Computed values

| Formula | Space group | Case | Method | Result |
|---|---|---|---|---|
| silver indium gallium oxide (Ag₂InGaO₄) | P3̄m1 | at 600 K | r2SCAN meta-GGA | lattice thermal conductivity 6.0 W/(m K); isotopically pure lattice thermal conductivity 6.0 W/(m K); lattice thermal conductivity in 100 nm grains 4.6 W/(m K); lattice thermal diffusivity 2.1 mm²/s; isochoric heat capacity 2.93 MJ/(m³ K); heat capacity weighted anharmonic linewidth percent of frequency 5.8 |
| calcium niobium oxide (Ca₆NbO₈) | Fm3̄m | - | r2SCAN meta-GGA | vibrational free energy (50 K) 56 meV/atom; vibrational free energy (100 K) 55 meV/atom; vibrational free energy (200 K) 47 meV/atom; vibrational free energy (298 K) 31 meV/atom; vibrational free energy (600 K) -58 meV/atom; vibrational free energy (1000 K) -233 meV/atom |
| sodium platinum hydride (Na₂PtH₄) | I4/mmm | hole carriers | r2SCAN + SOC | Seebeck coefficient at 300 K (doping 1e+18 per cm³) 734 μV/K; Seebeck coefficient at 300 K (doping 1e+19 per cm³) 535 μV/K; Seebeck coefficient at 300 K (doping 1e+20 per cm³) 337 μV/K; Seebeck coefficient at 300 K (doping 1e+21 per cm³) 142 μV/K |
| monoclinic S₃Ta | - | inner-shell 2p electrons of S atoms, reference: 2H-TaS2, in space group 194 | r2SCAN meta-GGA | binding energy from the Fermi level 162.18 eV; binding energy shift 1.37 eV; initial state part of the shift 1.33 eV; screening part of the shift 0.04 eV |